DFT results

* polar orthorhombic (Pca21) ZrO2, (001) film at +3% biaxial strain, single domain, axis 1 the long one and 3 along the polarization as counted from fluorite: r2SCAN (remark: not checked against measurements) elastic constant C11 114 GPa, elastic constant C22 334 GPa, elastic constant C33 329 GPa, elastic constant C23 96 GPa, elastic constant C13 28 GPa, elastic constant C12 9 GPa
* AlN in the wurtzite structure with 12.5% Mg and 12.5% Zr cation substitution and with doped and dopant-free cation planes alternating along c, stress-free, Al36Mg6Zr6N48 cell, single domain: r2SCAN+rVV10 (remark: not checked against measurements) elastic constant C11 326 GPa, elastic constant C12 135 GPa, elastic constant C13 117 GPa, elastic constant C33 287 GPa, elastic constant C44 95 GPa
* Ca and Hf co-doped wurtzite GaN (16.7% and 16.7% of cation sites, respectively), stress-free, one quasi-random Ga32Ca8Hf8N48 cell, single domain: r2SCAN (remark: not checked against measurements) elastic constant C11 246 GPa, elastic constant C12 121 GPa, elastic constant C13 108 GPa, elastic constant C33 221 GPa, elastic constant C44 67 GPa
* polar orthorhombic (Pca21) HfO2 with Zr on 75% of the cation sites, with the dopants filling adjacent cation planes in turn, normal to the polar phase's c axis, stress-free, Zr24Hf8O64 cell, single domain, axis 1 the long one and 3 along the polarization as counted from fluorite: r2SCAN+rVV10 (remark: not checked against measurements) elastic constant C11 388 GPa, elastic constant C22 397 GPa, elastic constant C33 383 GPa, elastic constant C23 129 GPa, elastic constant C13 113 GPa, elastic constant C12 151 GPa
* Ca-doped polar orthorhombic Hf0.5Zr0.5O2 (Pca2₁) with Ca on 3.12% of cation sites and charge-compensating vacancies on 1.56% of O sites, (111) film at -1% biaxial strain, one quasi-random Zr16Hf15CaO63 cell, single domain, axis 1 the long one and 3 along the polarization as counted from fluorite: PBEsol (remark: not checked against measurements) elastic constant C11 385 GPa, elastic constant C22 381 GPa, elastic constant C33 374 GPa, elastic constant C23 131 GPa, elastic constant C13 128 GPa, elastic constant C12 159 GPa
* ZrO2:(Y,Ta) in the polar Pca2₁ phase, on 6.25% and 6.25% of cation sites respectively, (001) film at 0% biaxial strain, one quasi-random Zr28Y2Ta2O64 cell, single domain, axis 1 the long one and 3 along the polarization as counted from fluorite: r2SCAN (remark: not checked against measurements) elastic constant C11 340 GPa, elastic constant C22 381 GPa, elastic constant C33 373 GPa, elastic constant C23 125 GPa, elastic constant C13 100 GPa, elastic constant C12 131 GPa
* In and La co-doped wurtzite AlN (8.33% and 8.33% of cation sites, respectively), stress-free, one quasi-random Al40In4La4N48 cell, single domain: r2SCAN (remark: not checked against measurements) elastic constant C11 322 GPa, elastic constant C12 132 GPa, elastic constant C13 104 GPa, elastic constant C33 323 GPa, elastic constant C44 89 GPa
* Ca-doped polar orthorhombic ZrO2 (Pca2₁) with Ca on 3.12% of cation sites and charge-compensating vacancies on 1.56% of O sites, (111) film at +3% biaxial strain, one quasi-random Zr31CaO63 cell, single domain, axis 1 the long one and 3 along the polarization as counted from fluorite: r2SCAN+rVV10 (remark: not checked against measurements) elastic constant C11 236 GPa, elastic constant C22 353 GPa, elastic constant C33 363 GPa, elastic constant C23 109 GPa, elastic constant C13 62 GPa, elastic constant C12 83 GPa
* Sr and Si co-doped wurtzite GaN (8.33% and 8.33% of cation sites, respectively), stress-free, one quasi-random Ga40Sr4Si4N48 cell, single domain: r2SCAN (remark: not checked against measurements) elastic constant C11 301 GPa, elastic constant C12 119 GPa, elastic constant C13 100 GPa, elastic constant C33 318 GPa, elastic constant C44 81 GPa
* Be-doped polar orthorhombic Hf0.5Zr0.5O2 (Pca2₁) with Be on 6.25% of cation sites and charge-compensating vacancies on 3.12% of O sites, stress-free, one quasi-random Hf15Zr15Be2O62 cell, single domain, axis 1 the long one and 3 along the polarization as counted from fluorite: r2SCAN (remark: not checked against measurements) elastic constant C11 315 GPa, elastic constant C22 375 GPa, elastic constant C33 392 GPa, elastic constant C23 129 GPa, elastic constant C13 104 GPa, elastic constant C12 123 GPa
* HfO2 (polar orthorhombic, No. 29) doped with Sc on 6.25% of cation sites and F on 3.12% of anion sites, stress-free, one quasi-random Hf30Sc2O62F2 cell, single domain, axis 1 the long one and 3 along the polarization as counted from fluorite: LDA (remark: not checked against measurements) elastic constant C11 422 GPa, elastic constant C22 409 GPa, elastic constant C33 400 GPa, elastic constant C23 139 GPa, elastic constant C13 131 GPa, elastic constant C12 168 GPa
* Al0.75Sc0.25N (wurtzite), Ga content 50% of cation sites, stress-free, one quasi-random Ga24Sc12Al12N48 cell, single domain: LDA (remark: not checked against measurements) elastic constant C11 310 GPa, elastic constant C12 149 GPa, elastic constant C13 128 GPa, elastic constant C33 264 GPa, elastic constant C44 85 GPa
* Mg and Zr co-doped wurtzite GaN (8.33% and 8.33% of cation sites, respectively), stress-free, one quasi-random Ga40Mg4Zr4N48 cell, single domain: LDA (remark: not checked against measurements) elastic constant C11 321 GPa, elastic constant C12 138 GPa, elastic constant C13 110 GPa, elastic constant C33 324 GPa, elastic constant C44 83 GPa
* wurtzite AlN with Sr on 4.17% of the cation sites and Ti on 4.17% of the cation sites, stress-free, one quasi-random Al44Sr2Ti2N48 cell, single domain: LDA (remark: not checked against measurements) elastic constant C11 352 GPa, elastic constant C12 143 GPa, elastic constant C13 118 GPa, elastic constant C33 321 GPa, elastic constant C44 103 GPa
* Pb-doped polar orthorhombic Hf0.5Zr0.5O2 (Pca2₁) with Pb on 6.25% of cation sites and charge-compensating vacancies on 3.12% of O sites, stress-free, one quasi-random Hf15Zr15Pb2O62 cell, single domain, axis 1 the long one and 3 along the polarization as counted from fluorite: HSE06 (remark: not checked against measurements) elastic constant C11 325 GPa, elastic constant C22 353 GPa, elastic constant C33 350 GPa, elastic constant C23 112 GPa, elastic constant C13 89 GPa, elastic constant C12 115 GPa
* polar orthorhombic (Pca21) Hf0.5Zr0.5O2 with Ca on 6.25% of the cation sites and W on 6.25% of the cation sites, stress-free, one quasi-random Hf14Zr14Ca2W2O64 cell, single domain, axis 1 the long one and 3 along the polarization as counted from fluorite: HSE06 (remark: not checked against measurements) elastic constant C11 300 GPa, elastic constant C22 377 GPa, elastic constant C33 376 GPa, elastic constant C23 120 GPa, elastic constant C13 85 GPa, elastic constant C12 111 GPa